Simulation summary

[PBE0] hexagonal BiPbRb (space group P6_3mc, hexagonal), (11-20) plane strained biaxially by +3%: calculated band gap Eg = 0.93 eV
[HSE] NdNbO4 (space group I41/a): calculated band gap Eg = 5.34 eV
[rev-vdW-DF2] orthorhombic Ge3Se2S (space group Amm2, orthorhombic), (001) plane strained biaxially by -1.6%: calculated band gap Eg = 0.00 eV
[GGA-PBEsol] CdAl2O4 (space group Imma), +3% biaxial strain in the (001) plane: calculated band gap Eg = 1.79 eV
[MS0] Mo4AuGeC2 (space group P-6m2), -2.4% uniaxial strain along [11-20], other dimensions held: calculated band gap Eg = 0.00 eV
[LDA (VWN)] trigonal ordered Mg0.25Cd0.75Se0.25Te0.75 (space group P3m1, trigonal), (0001) plane strained biaxially by -3.6%: calculated band gap Eg = 0.26 eV
[GW (G0W0@r²SCAN)] triclinic ordered Cd0.375Hg0.625O (space group P1, triclinic), at 8 gigapascals: calculated band gap Eg = 1.44 eV
[MS1] InB6N4As3 (space group Imm2), -1.6% biaxial strain in the (010) plane: calculated band gap Eg = 0.00 eV
[HSE] triclinic NbZr2ScC4 (space group P-1, triclinic): calculated band gap Eg = 0.00 eV
[HSE] cubic platinum(II,IV) oxide (space group Pm-3n, cubic): calculated band gap Eg = 0.00 eV
[HSE] tetragonal Bi4Hf5 (space group I4/m, tetragonal), (001) plane strained biaxially by -1.6%: calculated band gap Eg = 0.00 eV
[GGA-PBEsol] Cu4Si2SeSTe4 (space group Cm): calculated band gap Eg = 0.00 eV